Simulation summary

Hf6Te2S (space group P-3m1) by linear response in r2SCAN → electron-phonon coupling λ in r2SCAN 0.21
La2PbSe (space group P4/mmm) by linear response in r2SCAN → electron-phonon coupling λ in r2SCAN 0.11
Ni2BeSi (space group Fm-3m) by linear response in r2SCAN → electron-phonon coupling λ in r2SCAN 0.41
Ac3Os (space group R-3c) by linear response in r2SCAN → electron-phonon coupling λ in r2SCAN 0.32
Sc2VMoC4 (space group P63/mmc) by linear response in r2SCAN → electron-phonon coupling λ in r2SCAN 0.79
LiPd2Be15 (space group P-6m2) by linear response in r2SCAN → electron-phonon coupling λ in r2SCAN 0.31
Ba6IrPt (space group R3) by linear response in r2SCAN → electron-phonon coupling λ in r2SCAN 0.17
Pr4TmPb3Ge (space group Cmc21) by linear response in r2SCAN → electron-phonon coupling λ in r2SCAN 0.41
LiLaMg2 (space group P42/mmc) by linear response in r2SCAN → electron-phonon coupling λ in r2SCAN 0.22
ScW2C3 (space group P-6m2) by linear response in r2SCAN → electron-phonon coupling λ in r2SCAN 0.69
Ti2InN MAX phase by linear response in r2SCAN → electron-phonon coupling λ in r2SCAN 0.45
V3MoN4 (space group P-6m2) by linear response in r2SCAN → electron-phonon coupling λ in r2SCAN 0.13